[PBEsol ΔSCF on r2SCAN+rVV10 geometries] fluorinated monoclinic HfO2(-111), with 18.3 F per nm², surface Hf atom (bonded to 3 O and 4 F, and to S of the adsorbate; 2.1 Å below the adsorbate-free surface's top heavy atom) beside intact adsorbed EtSH, coverage 0.76 per nm² (remark: its lab check passed, but had no case like this; the surface is metastable, as it has a lower form; a bond of the surface opens; less sure for a transition metal in a compound): ΔBE(Hf 4f7/2) vs. the substrate peak = 0.81 eV
[HSE06 ΔSCF on r2SCAN+rVV10 geometries] dehydrated a-SiO2 (strained, exposed Si sites, 1.4 free OH nm⁻²), Hf atom (in C6H16HfN2; bonded to 2 N, and to 3 O of the surface) of reacted Hf(NEtMe)4 (split into C6H16HfN2 (on O and Si) and 2 × C3H8N (on Si)), 0.69 nm⁻² coverage (remark: not checked against measurements; one small patch, and a learned potential made the glass; the surface is metastable, as it has a lower form; other products may be lower; less sure for a transition metal in a compound): hafnium 4f7/2 photoemission binding-energy shift ΔEb, referenced to Hf bound to 4 N in tetrakis(ethylmethylamino)hafnium gas = 1.24 eV
[r2SCAN ΔSCF on r2SCAN+rVV10 geometries] α-Al2O3 (0001) (hydroxylated, bridging OH: 15.3 nm⁻²), Hf atom (bonded to 4 I, and to 3 O of the surface) of intact adsorbed HfI4, 0.73 nm⁻² coverage (remark: not checked against measurements; less sure for a transition metal in a compound): Hf 4f7/2 XPS peak shift in binding energy, referenced to Hf with 4 bonded I neighbours in HfI4 vapour = -2.06 eV, initial-state component of the Hf 4f7/2 binding energy shift with respect to Hf coordinated by 4 I atoms in gaseous HfI4 = -1.32 eV, screening term in ΔEB(Hf 4f7/2) relative to Hf bound to 4 I in HfI4(g) = -0.74 eV
[RPBE ΔSCF on r2SCAN+rVV10 geometries] clean (111) surface of copper, Hf atom (bonded to 4 F, and to 2 Cu of the surface) of intact adsorbed HfF4, 1.14 nm⁻² coverage (remark: not checked against measurements; less sure for a transition metal in a compound): ΔEB(Hf 4f7/2) relative to Hf bound to 4 F in HfF4(g), with the adsorbate-free work function φ added to the Fermi-referenced EB = -3.80 eV
[r2SCAN ΔSCF on r2SCAN+rVV10 geometries] bare Si(100), with buckled dimers (p(2×2)), Hf atom (in Cl3Hf; bonded to 3 Cl, and to 2 Si of the surface) of the adsorbed product of the step HfCl4 → HfCl3* + Cl*, coverage 0.85 per nm² (remark: not checked against measurements; the product may have lower forms; less sure, as electrons probably drifted into a level that the hole pulls down; less sure for a transition metal in a compound): Hf 4f7/2 XPS peak shift in binding energy, referenced to Hf with 4 bonded Cl neighbours in HfCl4 vapour = -2.87 eV, screening term in ΔEB(Hf 4f7/2) relative to Hf bound to 4 Cl in HfCl4(g) = -2.30 eV
[HSE06 ΔSCF on r2SCAN+rVV10 geometries] hydroxylated β-Ga2O3(010), with 5.8 terminal OH and 5.8 bridging OH per nm², Hf atom (in C6H18HfN3; bonded to 3 N, and to 4 O of the surface) of the adsorbed product of the step O-H* + Hf(NMe2)4 → O-Hf(NMe2)3* + HNMe2, coverage 0.73 per nm² (remark: not checked against measurements; the product may have lower forms; less sure for a transition metal in a compound): XPS chemical shift of Hf 4f7/2 with respect to Hf bonded to 4 N in TDMAHf vapor = 0.32 eV
[PBEsol ΔSCF on r2SCAN+rVV10 geometries] bare GaN(10-10), Hf atom (in Cl3Hf; bonded to 3 Cl, and to 2 N and Ga of the surface) of the adsorbed product of the step HfCl4 → HfCl3* + Cl*, coverage 1.01 per nm² (remark: not checked against measurements; the product may have lower forms; less sure, as electrons probably drifted into a level that the hole pulls down; less sure for a transition metal in a compound): Hf 4f7/2 XPS peak shift in binding energy, referenced to Hf with 4 bonded Cl neighbours in HfCl4 vapour = -2.16 eV
[PBEsol ΔSCF on r2SCAN+rVV10 geometries] bare Ru(0001), Hf atom (bonded to 10 C and 2 Cl, and to Ru of the surface) of intact adsorbed HfCp2Cl2, coverage 0.99 per nm² (remark: not checked against measurements; at best metastable, as a reacted form is lower; less sure for a transition metal in a compound): core-level Hf 4f7/2 binding-energy shift (relative to Hf bonded to 2 Cl and 10 C in gaseous HfCp2Cl2, after adding the adsorbate-free surface's work function) = -0.79 eV
[RPBE ΔSCF on r2SCAN+rVV10 geometries] gaseous tetramethoxohafnium (Hf(OMe)4), Hf atom (bonded to 4 O), molecule in vacuo (remark: its lab check passed, but lacked some of these elements; less sure for a transition metal in a compound): Hf 4f7/2 XPS peak shift in binding energy, referenced to Hf with 4 bonded Cl neighbours in HfCl4 vapour = -2.67 eV
[r2SCAN ΔSCF on r2SCAN+rVV10 geometries] bare rutile TiO2(110), Hf atom (in Cl3Hf; bonded to 3 Cl, and to 3 O of the surface) of the adsorbed product of the step HfCl4 → HfCl3* + Cl*, coverage 0.87 per nm² (remark: not checked against measurements; the product may have lower forms; less sure for a transition metal in a compound): Hf 4f7/2 XPS peak shift in binding energy, referenced to Hf with 4 bonded Cl neighbours in HfCl4 vapour = -1.71 eV, initial-state component of the Hf 4f7/2 binding energy shift with respect to Hf coordinated by 4 Cl atoms in gaseous HfCl4 = -0.30 eV, screening term in ΔEB(Hf 4f7/2) relative to Hf bound to 4 Cl in HfCl4(g) = -1.41 eV
[r2SCAN ΔSCF on r2SCAN+rVV10 geometries] clean (110) surface of molybdenum, Hf atom (bonded to 4 F, and to Mo of the surface) of intact adsorbed HfF4, 0.89 nm⁻² coverage (remark: not checked against measurements; less sure for a transition metal in a compound): ΔEB(Hf 4f7/2) relative to Hf bound to 4 F in HfF4(g), with the adsorbate-free work function φ added to the Fermi-referenced EB = -4.78 eV, Hf 4f7/2 BE shift due to initial-state effects, relative to Hf with bonds to 4 F in HfF4 vapor, with the adsorbate-free surface's WF added = -0.65 eV, screening contribution to the Hf 4f7/2 binding energy shift with respect to Hf bound to 4 F in gaseous HfF4, with the work function of the adsorbate-free surface added = -4.13 eV
[r2SCAN ΔSCF on r2SCAN+rVV10 geometries] bare TiN(100), Hf atom (in C6H18HfN3; bonded to 3 N, and to N of the surface) of the adsorbed product of the step Hf(NMe2)4 → Hf(NMe2)3* + NMe2*, coverage 0.86 per nm² (remark: not checked against measurements; the program warned about the relaxation's electronic state; the product may have lower forms; less sure for a transition metal in a compound): core-level Hf 4f7/2 binding-energy shift (relative to Hf bonded to 4 N in gaseous Hf(NMe2)4, after adding the adsorbate-free surface's work function) = -1.96 eV, initial-state part of the Hf 4f7/2 shift (relative to Hf bonded to 4 N in gaseous Hf(NMe2)4, after adding the adsorbate-free surface's work function) = 0.77 eV, final-state (screening) part of the Hf 4f7/2 shift (relative to Hf bonded to 4 N in gaseous Hf(NMe2)4, after adding the adsorbate-free surface's work function) = -2.73 eV